product complex of the gas-phase ligand exchange Zn(C2H5)2 + Al(N(CH3)2)3 → Zn(N(CH3)2)(C2H5) + Al(N(CH3)2)2(C2H5), spin multiplicity 1; ωB97X-D3(BJ); Zn-C distance (bond that the reaction breaks): 3.74 Å; Zn-C Mayer bond order (bond that the reaction breaks): 0.00; Al-N distance (bond that the reaction breaks): 1.94 Å; Al-N Mayer bond order (bond that the reaction breaks): 0.63; Zn-N distance (bond that the reaction forms): 2.05 Å; Zn-N Mayer bond order (bond that the reaction forms): 0.50
gaseous Zn(dmp)2, name: bis(3-dimethylaminopropyl)zinc; ωB97X-D3(BJ); Zn-C distance (center to ligand): 2.007 Å; Zn-N distance (center to ligand): 2.305 Å; C-Zn-C angle: 161 degrees; smallest C-Zn-N angle: 86 degrees; largest C-Zn-N angle: 106 degrees; N-Zn-N angle: 107 degrees
TS of the protolysis Zn(C2H5)2(g) + (CH3)3CNH2(g) → Zn((CH3)3CNH)(C2H5)(g) + C2H6(g), singlet PES; ωB97X-D3(BJ); Zn-C distance (breaking bond): 2.27 Å; Zn-C Mayer bond order (breaking bond): 0.46; H-N distance (breaking bond): 1.31 Å; H-N Mayer bond order (breaking bond): 0.39; Zn-N distance (forming bond): 2.01 Å; Zn-N Mayer bond order (forming bond): 0.53